Cr3CoTe4Br4 (P1, No. 1) by r²SCAN+rVV10 → largest spin moment on one atom 3.334 μB
neptunium selenide (Np2Se5) (P42/nmc, No. 137), (001) surface, 15.5 Å film by rVV10 (remark: doubtful: the k-mesh, or the interpolation on it, may be too coarse) → largest spin moment on one atom 3.295 μB
nickel bismuth fluoride (NiBi2F8) (C2/m, No. 12), atomically thin sheet, 1 layer by rVV10 (remark: not the ground state) → largest spin moment on one atom 1.682 μB
Ag2MnF5 (C2/c) by LDA → largest spin moment on one atom 3.820 μB
lithium holmium selenide (LiHoSe2) (R-3m, No. 166), (11-20) surface, 4.0 Å film by HSE06 → largest spin moment on one atom 3.963 μB
intermetallic CoPt2Ni3 (P-3m1, No. 164), (10-10) surface, 4.6 Å film by HSE06 (remark: doubtful: the run may have ended in a false, metastable or unconverged electronic or spin state) → largest spin moment on one atom 2.445 μB
vanadium chromium gallium oxide (V2CrGaO6) (R3, No. 146) by r2SCAN → largest spin moment on one atom 2.441 μB
Mn3Cu3Se8 (R-3m) by HSE06 → largest spin moment on one atom 3.696 μB